DFT results

| compound | space group | theory | shallow-donor binding energy in the hydrogenic effective-mass approximation [meV] | orbit radius of a donor electron in the hydrogenic model [angstrom] | static relative permittivity εr screening a point charge |
|---|---|---|---|---|---|
| monoclinic Ga₂Ge₂O₇ | No. 14 | DFT (r2SCAN) | 54.0 | 13.1 | 10.3 |